{"formula": "YTiO", "sg": "P4/nmm", "xc": "r²SCAN", "mean atomic volume [A^3/atom]": 15.4}
{"formula": "MgSe4Zn3", "sg": "Pm", "case": "on the lattice of MgZn3S4", "xc": "GGA-PBEsol", "average ε_∞": 6.506, "directionally averaged long-wavelength refractive index": 2.551}
{"formula": "LaAg3Al", "sg": "Cm", "xc": "BEEF-vdW", "E_f [eV/atom]": -0.23}
{"formula": "GaIn2P2Sb", "sg": "P1", "xc": "HSE", "mean atomic volume [A^3/atom]": 26.5}
{"formula": "Se5Sn2Sr4Te", "sg": "C2/m", "case": "on the lattice of Ca4Sn2TeSe5", "xc": "HSE", "calculated band gap [eV]": 1.73}
{"formula": "Ca2CrN2", "sg": "C2/m", "xc": "optB88-vdW", "calculated band gap [eV]": 0.00}
{"formula": "AlGa5N6", "sg": "Cmmm", "case": "+1% biaxial strain in the (001) plane", "xc": "optB88-vdW", "calculated band gap [eV]": 0.64}
{"formula": "Ca2Ga2Se5", "sg": "P-3m1", "xc": "evGW@r2SCAN", "calculated direct band gap [eV]": 1.615}
{"formula": "AuCa2Pd3", "sg": "R-3m", "xc": "AM05", "E_f [eV/atom]": -0.68}
{"formula": "In4PAsSb2", "sg": "R3m", "case": "at 2 GPa", "xc": "MACE-MPA-0+D3(BJ) (machine-learned potential)", "remark": "without LO-TO splitting", "top zone-centre optical mode [cm^-1]": 302}
{"formula": "Br2H2I3In", "sg": "P1", "xc": "PBEsol+D3(BJ)", "ΔH_mix relative to H2InI5 (P1) and H2InBr5 (P1) [meV/atom]": 11.94}
{"formula": "GeNbTi", "sg": "I4/mmm", "case": "on the lattice of HfTiGe", "xc": "r²SCAN", "wavenumber of the lowest-lying optical phonon at the Brillouin zone centre (negative if imaginary) [cm^-1]": 85.95}
{"formula": "AgLaMgNa", "sg": "F-43m", "xc": "HSE", "remark": "doubtful: it includes the strain energy of another functional's geometry", "E_f [eV/atom]": -0.01}
{"formula": "Cd3S4Zn", "sg": "P-43m", "case": "at 6 GPa", "xc": "GGA-PBEsol", "remark": "without LO-TO splitting", "top zone-centre optical mode [cm^-1]": 334}
{"formula": "CdGaSbSe", "sg": "R3m", "xc": "revTPSS", "remark": "doubtful: it includes the strain energy of another functional's geometry", "E_f [eV/atom]": -0.31}
{"formula": "AgCuZr", "sg": "I4mm", "xc": "sX-LDA", "calculated band gap [eV]": 0.00}